{"formula": "BaF6Te", "sg": "P-1, No. 2", "xc": "r2SCAN+rVV10", "E_form [eV atom⁻¹]": -3.1}
{"formula": "B18KN21", "sg": "Pm, No. 6", "xc": "r2SCAN+rVV10", "E_form [eV atom⁻¹]": -1.3}
{"formula": "KO6VW", "sg": "Cc, No. 9", "xc": "r²SCAN", "E_form [eV atom⁻¹]": -2.4}
{"formula": "Os3Al2Ge3", "sg": "P-4n2", "xc": "r²SCAN", "E_form [eV atom⁻¹]": -0.2}
{"formula": "ordered Sr0.5Ca0.5O2", "sg": "C2/m, No. 12", "xc": "r²SCAN", "E_form [eV atom⁻¹]": -2.1}
{"formula": "LiMgScSe2Te", "sg": "R3m, No. 160", "xc": "r²SCAN", "E_form [eV atom⁻¹]": -1.5}
{"formula": "As2MgSe2Te2", "sg": "R-3m, No. 166", "xc": "vdW-DF-cx", "E_form [eV atom⁻¹]": -0.4}
{"formula": "CaCd2MgO4", "sg": "Pmn2_1, No. 31", "xc": "r²SCAN", "E_form [eV atom⁻¹]": -2.1}
{"formula": "La4Se4I", "sg": "I4/m", "xc": "r2SCAN+rVV10", "E_form [eV atom⁻¹]": -2.1}
{"formula": "Ho8Na6O18", "sg": "P2_1/c, No. 14", "xc": "r2SCAN0", "E_form [eV atom⁻¹]": -2.9}
{"formula": "Ac3GeNaTe3", "sg": "Pm-3m, No. 221", "xc": "r2SCAN+rVV10", "E_form [eV atom⁻¹]": -1.5}
{"formula": "MgSc2ZrN4", "sg": "P4/mmm", "xc": "r²SCAN", "E_form [eV atom⁻¹]": -1.8}
{"formula": "C2NiSm", "sg": "Amm2, No. 38", "xc": "r²SCAN", "E_form [eV atom⁻¹]": -0.4}
{"formula": "Sr2LaAlO5", "sg": "P21/c", "xc": "HSE06", "E_form [eV atom⁻¹]": -3.1}
{"formula": "BaZrSb2O6", "sg": "P-3m1", "xc": "r2SCANh", "E_form [eV atom⁻¹]": -2.3}
{"formula": "ZnGeN2", "sg": "I-42d", "xc": "r²SCAN", "E_form [eV atom⁻¹]": -0.3}
{"formula": "BaHfSe3", "sg": "Pbca, No. 61", "xc": "r²SCAN", "E_form [eV atom⁻¹]": -1.9}
{"formula": "Se9S", "sg": "P3121", "xc": "r2SCAN+rVV10", "E_form [eV atom⁻¹]": 0.0}
{"formula": "Ti8N7", "sg": "P4/mmm", "xc": "r²SCAN", "E_form [eV atom⁻¹]": -1.9}
{"formula": "Bi2F12Hg3Ta", "sg": "P-1, No. 2", "xc": "r2SCAN+rVV10", "E_form [eV atom⁻¹]": -2.5}
{"formula": "Ge4Li4Nd3", "sg": "Immm, No. 71", "xc": "r²SCAN", "E_form [eV atom⁻¹]": -0.8}
{"formula": "C2MoSi", "sg": "P6_3mc, No. 186", "xc": "r²SCAN", "E_form [eV atom⁻¹]": 0.1}
{"formula": "type-II clathrate germanium", "case": "treated as non-magnetic", "xc": "HSE06", "E_form [eV atom⁻¹]": 0.0}
{"formula": "AlCdSbSe", "sg": "R3m, No. 160", "xc": "r2SCAN+rVV10", "E_form [eV atom⁻¹]": -0.5}